We ran HSE06 on r2SCAN geometries on a Ga atom (neighbours O at 1.83, 1.83 and 1.86 Å; H at 1.67 Å; nearest metal In at 3.03 Å; 1.67 Å from the defect) at an O vacancy holding two H (charge +2; as one H on metal and a hydroxyl; the missing O was bonded to 2 In, 1 Ga and 1 Zn; nearest metals Ga at 1.7 Å, Zn at 2.0 Å, In at 2.6 Å, In at 2.9 Å and Ga at 3.1 Å) in low-density amorphous InGaZnO4 (5.53 g/cm³) (remark: such values missed their lab check; a learned potential made the glass) and found that its ⁷¹Ga quadrupole coupling C_Q (eQV_zz/h) is -16.2 MHz and its quadrupolar asymmetry is 0.65.